Computed values

Task: estimate the r2SCAN with HSE06's shift result for amorphous Hf67Zr21Ta12 oxide (remark: a learned potential made the glass).
Answer: computed Tauc gap 5.11 eV and refractive index at 633 nm 2.133

Task: estimate the r2SCAN with HSE06's shift result for amorphous La46Hf44Ta10 oxide (remark: a learned potential made the glass).
Answer: computed Tauc gap 5.25 eV and refractive index at 633 nm 2.075

Q: What does r2SCAN with HSE06's shift give for amorphous As50Ge17Se33 (remark: a learned potential made the glass; this method failed a lab check: Tauc gap, between like materials)?
A: The computed Tauc gap is 1.07 eV.

Q: What does r2SCAN with HSE06's shift give for glassy Y-Hf-Al-O (cation ratio Y:Hf:Al = 50:32:18) (remark: a learned potential made the glass)?
A: The computed Tauc gap is 5.49 eV and the refractive index at 633 nm is 1.963.

Task: estimate the r2SCAN with HSE06's shift result for glassy arsenic-tellurium-selenium (32 at.% As, 42 at.% Te and 26 at.% Se) (remark: a learned potential made the glass; this method failed a lab check: Tauc gap, between like materials).
Answer: computed Tauc gap 0.803 eV

Task: estimate the r2SCAN with HSE06's shift result for glassy Si-Ge-Al-O (cation ratio Si:Ge:Al = 71:21:8) (remark: a learned potential made the glass).
Answer: computed Tauc gap 5.46 eV and refractive index at 633 nm 1.495

Task: estimate the r2SCAN with HSE06's shift result for glassy GeAs2Se2 (remark: a learned potential made the glass; this method failed a lab check: Tauc gap, between like materials).
Answer: computed Tauc gap 1.25 eV

Q: What does r2SCAN with HSE06's shift give for glassy Ta-Zr-Y-Sc-O (cation ratio Ta:Zr:Y:Sc = 34:30:20:16) (remark: a learned potential made the glass)?
A: The computed Tauc gap is 4.91 eV and the refractive index at 633 nm is 2.124.

Task: estimate the r2SCAN with HSE06's shift result for glassy Hf-Al-Zr-O (cation ratio Hf:Al:Zr = 53:27:20) (remark: a learned potential made the glass).
Answer: computed Tauc gap 5.39 eV and refractive index at 633 nm 2.030

Task: estimate the r2SCAN with HSE06's shift result for amorphous Ge19As17Se64 (remark: a learned potential made the glass; this method failed a lab check: Tauc gap, between like materials).
Answer: computed Tauc gap 1.76 eV

Task: estimate the r2SCAN with HSE06's shift result for glassy Hf24.2Si13.6O34.8N27.3 (remark: a learned potential made the glass).
Answer: computed Tauc gap 3.78 eV and refractive index at 633 nm 2.206

Task: estimate the r2SCAN with HSE06's shift result for glassy B-Mg-O (cation ratio B:Mg = 70:30) (remark: a learned potential made the glass).
Answer: computed Tauc gap 6.89 eV and refractive index at 633 nm 1.548